DFT results

Within r2SCAN, an H atom (neighbours Ga at 1.70 Å (which has 5 O), Ga at 1.77 Å (5 O); nearest O at 2.20 and 2.30 Å) at an O vacancy with one H 3.7 Å away (charge 0; as H on metal; the missing O was bonded to 3 Ga; the metals nearest to the vacant site are Ga at 1.5 Å, Zn at 2.1 Å, Ga at 2.6 Å, Ga at 3.1 Å and In at 4.0 Å) in amorphous oxide with a metal composition of In:Ga:Zn = 1:4:1 (remark: a learned potential made the glass; this form is never the stable one in HSE06) is found to have a net s spin on the atom (in its PAW sphere) of 0.003 electrons.